Computed values

Q: What does RPBE give for the (104) surface plane of Fe1 Zn3 Zr4 (P4/mmm) (slab: large)?
A: The adsorption energy of H by RPBE is -0.79 eV.